DFT results

crystal & system & theory & remark & result \\
\hline
T-phase (P4mm) PbTiO$_3$ (001) layer between two grounded Pt (001) contacts & 17 cation planes thick, ending in PbO, fcc Pt strained to fit the film, single domain, with Ba in place of all the outermost cations at its top interface, polarized away from the top interface & LDA on r²SCAN+rVV10 geometries & the same calculation in HSE06 missed its lab check; an interface reacted & Φ$_n$ (P pointing away from the interface) 1.21 eV; Φ$_n$ (P pointing toward the interface) 0.69 eV; hole injection barrier at the electrode from which the polarization points away 0.42 eV; p-type Schottky barrier with polarisation pointing towards the interface 0.94 eV \\
C + Hg system (two neutral atoms in free space) & lowest electronic state found, classical scattering by the repulsive part of the potential, by centre-of-mass energy & scalar-relativistic PBE0 & not checked against measurements & cross section for momentum transfer at an energy of 100 eV 2.84 Å²; cross section for momentum transfer at an energy of 300 eV 1.69 Å²; cross section for momentum transfer at an energy of 1000 eV 0.856 Å²; cross section for momentum transfer at an energy of 3000 eV 0.397 Å² \\